## monoclinic As2Se3 (C2/m), substitutional silver on the arsenic site (Ag_As), on the 4i site with 6 Se neighbours at a mean 2.68 Å
HSE06 hybrid DFT results
distance from the Ag atom to its nearest neighbour, Se (charge -4): 2.60 Å
displacement of the Ag atom from the lattice site (charge -4): 0.66 Å

## tetragonal ordered Mg0.5Zn0.5Se (P-4m2), substitutional silver on the zinc site (Ag_Zn), an ordered alloy
DD-RSH-CAM results
distance from the Ag atom to its nearest neighbour, Se (charge -1): 2.62 Å
displacement of the Ag atom from the lattice site (charge -1): 0.02 Å